Calculated properties

* Al₃AsS₃ [Pmm2]: HSE06 with spin-orbit coupling where it matters, averaged at 300 K, over all directions mean hole mass in HSE06 0.85 mₑ
* PdAg2Te [Cmcm]: r2SCAN meta-GGA density 9.03 g/cm³, energy above competing phases 91 meV/atom, cohesive energy 3.13 eV/atom, states at Fermi level 0.11 per eV per atom
* LiBaAl₃N₄ [P1̄], (100) surface: r2SCAN+rVV10 (remark: may be polar) surface energy 1.6 J/m²
* AgIn₅Te₄Se₄ [P4̄2m]: HSE06 hybrid DFT computed band gap 0.7 eV
* Zr₆Zn₂₃Si [Fm3̄m], (111) surface: learned potential, on a structure that it relaxed and DFT didn't adsorption energy of Cl by a learned potential, on a structure that it relaxed and DFT didn't -2.68 eV, adsorption energy of OH by a learned potential, on a structure that it relaxed and DFT didn't -1.94 eV, adsorption energy of Cl less that of OH by a learned potential, on a structure that it relaxed and DFT didn't -0.74 eV
* BaTiO3 [Amm2]: r2SCAN meta-GGA magnetic moment 0.0 μB per atom
* hP16-tungsten triboride [P6₃/mmc], (101̄1) surface: r2SCAN meta-GGA surface energy 2.9 J/m²
* MnTi₃O₆ [R3]: r2SCAN meta-GGA shear modulus 76 GPa, Young's modulus 203 GPa
* Be₄BPS₄ [R3m]: r2SCAN meta-GGA computed band gap 2.7 eV
* cobalt monogermanide [Pnma]: r2SCAN meta-GGA density 8.37 g/cm³, cohesive energy 4.41 eV/atom; vs experiment: CoGe (Ni3Sn4 type, C2/m): density 8.24 g/cm³ (pycnometric)
* lead tetroxide [P2₁/c], hydrogen in an interstitial position: the study of a defect in DD-RSH-CAM (with r2SCAN+rVV10's lattice and size correction) interstitial hydrogen's donor level below the conduction-band bottom, by DD-RSH-CAM 1.09 eV, defect's acceptor level by DD-RSH-CAM, above the valence-band top 2.78 eV, defect's deepest level by DD-RSH-CAM, from the nearer band edge 1.09 eV, formation energy of interstitial H⁺ at the valence-band top, from H2 gas, by DD-RSH-CAM -2.50 eV
* LiSc₅Al₂ [P4/mmm]: r2SCAN meta-GGA magnetic moment 0.0 μB per atom
* CaGd₄Bi₄O₁₃ [C2/m]: r2SCAN meta-GGA mean surface energy of the equilibrium shape 0.47 J/m², share of the equilibrium shape on its main form of face 39 %, flatness of the equilibrium shape 1.57, elongation of the equilibrium shape 1.32, sphericity of the equilibrium shape 0.84, formation energy of a 5 nm particle -2.464 eV per atom
* KNa₅(C₂O₄)₃ [P1̄]: r2SCAN+rVV10 shear modulus 17 GPa, Young's modulus 46 GPa
* MgPt₂Al [P4/mmm]: r2SCAN meta-GGA formation energy -1.0 eV per atom
* Mg₇Zn₈AlOF₃₁ [Cm]: HSE06 hybrid DFT computed band gap 5.5 eV